DFT results

formula & system & theory & remark & infrared intensity per cell, sum of the two in-plane polarizations [km/mol] \\
\hline
otherwise H-covered Si(110) & band of the scissor of SiH2 bonded to C and Si (one mode per cell) at the reacting site after the step SiH3CH3(g) → SiH2CH3* + H* (at two bonded surface atoms (bare Si and bare Si)), 1.3 nm² cell & GGA-PBEsol & not checked against measurements; the product may have lower forms; rough, from few k-points & 140 \\
(101) surface of α-cristobalite SiO$_2$ with 4.9 NH$_2$ groups per nm² & band of the skeletal bend at N bonded to two C and Hf (mixed with the skeletal bend at Hf bonded to five N; the higher in wavenumber of 2 such; 2 modes per cell) at the reacting site after the step N-H* + Hf(NEtMe)4 → N-Hf(NEtMe)3* + HNEtMe, 1.6 nm² surface cell & GGA-PBEsol & not checked against measurements; one of several forms of this termination; the product may have lower forms; rough, from few k-points & 37 \\